Calculated properties

Formula; Symmetry; Case; Method; Remark; Substitution energy [eV]
2H-SiC; P63mc; Ge substituting for C, 1 in 18; DFT (PBE); doubtful: it includes the strain energy of another functional's geometry; 4.46
half-Heusler MnCoSb; F-43m; Ni substituting for Co, 1 in 8; MACE-MPA-0 (machine-learned potential); -; -0.37